With DFT (LDA), we obtain for CrIr3 intermetallic (space group Pm-3m) (+1.5% (110) biaxial strain) a net magnetic moment of 0.28 μB/atom.
Calculations on Ta2PtPd intermetallic (space group Cmmm) with PET-MAD-S 1.6 (machine-learned potential) yield a shear modulus (Hill average) of 96.22 GPa, a Young's modulus (Hill average) of 252.0 GPa, a Poisson's ratio (Hill average) of 0.309, a longitudinal speed of sound in a polycrystal of 4.518 km/s, a transverse speed of sound in a polycrystal of 2.374 km/s and an elastic Debye temperature of 312.8 K.
With MACE-MPA-0+D3(BJ) (machine-learned potential), we obtain for CsLiZnO2 (space group I-4m2) a shear modulus (Hill average) of 25.46 GPa, a Young's modulus (Hill average) of 64.46 GPa, an elastic constant C11 of 119.5 GPa, an elastic constant C12 of 14.56 GPa, an elastic constant C13 of 20.77 GPa and an elastic constant C33 of 71.12 GPa.
Calculations on C4NbSi2Ta (space group P3m1) (-4.5% (10-10) biaxial strain, out-of-plane dimension fixed) with DFT-PBEsol (remark: without LO-TO splitting) yield a highest zone-center phonon frequency of 837 cm-1.
Calculations on the scandium tantalum carbide ScTaC2 (space group R-3m) (in the YTaC2 lattice) with HSE12 yield a density of states within about 0.2 eV of the Fermi level of 0.091 states/eV per atom.
With PET-MAD-S 1.6 (machine-learned potential), we obtain for Y2Zn6Sn intermetallic (space group P-3m1) a bulk modulus of 74 GPa.
With DFT-r2SCAN, we obtain for As2BaO11Ta2 (space group R-3m) a computed smallest direct gap of 3.320 eV.
Calculations on Cu3Au-type Cu3Pt (+2% uniaxial strain parallel to [110]) with DFT-r2SCAN yield a lowest optical phonon at the zone centre (negative if imaginary) of 132.7 cm⁻¹.
With DFT-PBEsol, we obtain for AsCd2I (space group I-42d) an elastic constant C44 of 14.12 GPa, a Poisson's ratio (Hill average) of 0.360, a longitudinal speed of sound in a polycrystal of 2.962 km/s, a transverse speed of sound in a polycrystal of 1.384 km/s and an elastic Debye temperature of 144.7 K.
Calculations on ZrAuZnSn intermetallic (space group Pmmm) with DFT-PBEsol yield a phonon-limited resistivity at 300 K of 20.7 μΩ cm.
Calculations on BaMnOSb2Ti (space group Pmmm) with BEEF-vdW yield a net magnetic moment of 0.55 μB/atom.
Calculations on the cesium palladium selenide Cs2PdSe2 (space group Immm) (in the Cs2PdS2 lattice) with DFT-r2SCAN yield a mean distance to the nearest neighbour of 2.888 Å and a mean distance from the Se site to its 2 nearest neighbours of 2.472 Å.
Calculations on D019 SnTi3 (space group P63/mmc) with HSE12s yield a computed band gap of 0.00 eV.
Calculations on VCu2 (space group Immm) with WC yield a density of states within about 0.2 eV of the Fermi level of 0.668 states/eV per atom and a mean Fermi velocity of 2.612 10⁵ m/s.
Calculations on Ti4AsSiN2 (space group P-6m2) with DFT-r2SCAN yield a phonon-limited resistivity at 300 K of 28.1 μΩ cm.
With DFT (LDA), we obtain for AlGe2Sb (space group I-42d) a hole mass (harmonic mean over directions) of 0.073 m_e.